First-principles data

Formula  Symmetry  Method  Remark  Result
EuAuP  P6<sub>3</sub>/mmc  DFT (r2SCAN)  -  electrons per atom (filled shells, Eu 5d) 1.6; electrons per atom (filled shells, Eu 4f) 6.9; band centre from the Fermi level (filled shells, Eu 4f) -0.33 eV; electrons per atom (filled shells, Au 5d) 9.5; band centre from the Fermi level (filled shells, Au 5d) -5.66 eV; electrons per atom (filled shells, P 3p) 3.9
Tl2MnAs2S5  Cmce  DFT (r2SCAN)  -  magnetic moment 0.00 μB/atom
BiRuO<sub>5</sub>  P1  r²SCAN+rVV10  -  hole mass (at 21° from the normal to the bc plane) 2.3 m_e; hole mass (at 18° from b) 9.6 m_e
HfTa<sub>4</sub>Mo<sub>5</sub>  P4/mmm  DFT (r2SCAN)  -  states at Fermi level with spin-orbit coupling 0.89 per eV per atom
Sr3MgCoO6  C2/c  r²SCAN+U  -  effective density of valence states at 300 K 1.7e+20 per cm³; distance to the next valence band of its spin 0.00 eV; distance to the valence top of the other spin 0.13 eV
Cs<sub>3</sub>CeAc<sub>2</sub>O<sub>6</sub>  C2/m  r²SCAN+U  -  electron mass (along b) 0.49 m_e; electron mass (at 4° from a) 0.51 m_e; electron mass (at 4° from the normal to the ab plane) 0.68 m_e
Sc3TaCo4  P4/mmm  DFT (r2SCAN)  metallic, and in good metals electrons carry most of the heat  bulk over shear modulus 1.65; longitudinal sound speed 5.48 km/s; transverse sound speed 3.17 km/s; mean sound speed 3.52 km/s; Debye temperature 422 K; minimum lattice thermal conductivity 1.1 W/(m K)
Zr3AgO  Cmcm  DFT (r2SCAN)  -  states at the Fermi level 0.57 per eV per atom
Na<sub>5</sub>WO<sub>4</sub>N  Cmc2<sub>1</sub>  DFT (r2SCAN)  -  electrons per atom (filled shells, W 5d) 3.3; band centre from the valence band top (filled shells, W 5d) -3.44 eV; electrons per atom (filled shells, O 2p) 5.1; band centre from the valence band top (filled shells, O 2p) -1.84 eV; electrons per atom (filled shells, N 2p) 4.2; band centre from the valence band top (filled shells, N 2p) -1.05 eV
Y<sub>3</sub>NiIr  C2/m  DFT (r2SCAN)  -  elastic constant (C46) -8.6 GPa
Sr<sub>2</sub>AlHO<sub>3</sub>  I4mm  r²SCAN shifted to the HSE06 gap  -  refractive index at long wavelengths 1.83; electronic permittivity 3.34; refractive index at 589 nm 1.85; birefringence at long wavelengths 0.032; birefringence at 589 nm 0.034; Abbe number 43
MgGa<sub>4</sub>O<sub>7</sub>  C2/c  DFT (r2SCAN)  -  bulk modulus 127 GPa